GdCoGa5 (P4/mmm) | r2SCAN | volume per atom 17.1 Å³ per atom
GaRhCl6 (C2/c) | HSE06 | calculated band-gap energy 3.49 eV